Q: What does r2SCAN+rVV10 give for CrSbS4 (C2/m) (at 600 K)?
A: The median group speed of heat-carrying modes in the direction of best heat conduction is 3.0 km/s and the median τph (heat carriers, highest-κ direction) is 8.5 ps.

Task: estimate the r2SCAN+rVV10 result for monoclinic Ba2HOAt (C2/m) (T = 600 K).
Answer: median speed of heat-carrying phonons along the lowest-κ direction 1.1 km/s and median relaxation time τ of the heat carriers in the most thermally resistive direction 4.9 ps

Task: estimate the DFT (r2SCAN) result for post-perovskite MgGeO3 (T = 300 K).
Answer: median speed of heat-carrying phonons along the lowest-κ direction 3.3 km/s and median relaxation time τ of the heat carriers in the most thermally resistive direction 2.9 ps

Q: What does DFT (r2SCAN) give for Sm2(CN2)3 (C2/m) (at 300 K)?
A: The median group speed of heat-carrying modes in the direction of best heat conduction is 2.7 km/s and the median τph (heat carriers, highest-κ direction) is 10 ps.

Q: What does DFT (r2SCAN) give for monoclinic PbTiO3 (P21/m) (T = 300 K)?
A: The median speed of heat-carrying phonons along the lowest-κ direction is 1.4 km/s and the median relaxation time τ of the heat carriers in the most thermally resistive direction is 7.8 ps.

Q: What does r2SCAN+rVV10 give for trigonal Rb2LuScS4 (P-3m1) (T = 300 K)?
A: The median speed of heat-carrying phonons along the lowest-κ direction is 1.7 km/s and the median relaxation time τ of the heat carriers in the most thermally resistive direction is 23 ps.

Task: estimate the r2SCAN+rVV10 result for orthorhombic TcCl4 (Pbca) (T = 300 K).
Answer: median speed of heat-carrying phonons along the lowest-κ direction 1.1 km/s and median relaxation time τ of the heat carriers in the most thermally resistive direction 12 ps

Task: estimate the r2SCAN+U result for monoclinic Ba2VO(PO4)2 (C2/c) (T = 300 K).
Answer: median group speed of heat-carrying modes in the direction of best heat conduction 1.9 km/s and median τph (heat carriers, highest-κ direction) 1.2 ps